Calculated properties

| crystal | system | method | remark | loss of infrared intensity per cell, expressed as that of a single line of equal height [km/mol] |
|---|---|---|---|---|
| Q³ α-cristobalite SiO<sub>2</sub>(101) surface (4.9 SiOH nm⁻²) | loss peak (mostly the C-H stretch of CH2 bonded to C and N) in the infrared difference spectrum (after less before, reacting groups only, field normal to the surface, 20 cm-1 line width) of the step O-Hf(NEtMe)(OH)2* + H2O → O-Hf(OH)3* + HNEtMe (earlier: Hf(NEtMe)4 binds at O-H and loses NEtMe as HNEtMe, then H2O replaces the grafted group's NEtMe with OH, releasing HNEtMe (twice)), cell covering 1.6 square nanometres | r²SCAN+rVV10 | not checked against measurements; the product may have lower forms | 81 |
| hydroxylated monoclinic HfO2(-111), with 2.3 terminal OH and 2.3 bridging OH per nm² | loss peak (mostly the O-H stretch of OH bonded to Hf) in the infrared difference spectrum (after less before, reacting groups only, field normal to the surface, 20 cm-1 line width) of the step O-H* + ZrCl4 → O-ZrCl3* + HCl, 1.3 nm² cell | r²SCAN+rVV10 | not checked against measurements; the product may have lower forms | 12 |